First-principles data

HSE06 + SOC run on junction between GaAs and AlAs grown on GaAs0.375P0.625(001) finished: conduction band offset of the second layer with respect to the first layer = -0.289 eV, valence band offset of the first layer with respect to the second layer = 0.617 eV, calculated bandgap of the first layer = 1.43 eV, calculated bandgap of the second layer = 1.76 eV [measured: the interface of AlAs with GaAs: valence band offset = 0.55 eV (GaAs's edge is the higher, GaAs/AlAs superlattice, approximate, photoluminescence); the interface of GaAs with AlAs: conduction band offset = 0.29 eV (AlAs's edge is the higher, 300 K)]